With r2SCAN, we obtain for hexagonal Zr6RuTeSe in #174 a lattice constant a of 7.752 Å, a lattice constant c of 3.598 Å, a density of 7.582 g/cm³ and a mean distance to the nearest neighbour of 2.783 Å.

Calculations on trigonal CoNi3Sn2 in #164 (under biaxial strain of -3.6% in the (0001) plane, other dimensions fixed) with PET-OMat-S (machine-learned potential) yield an energy relative to the unstrained cell of 49.17 meV/atom and a mean in-plane stress, positive in tension of -17.06 GPa.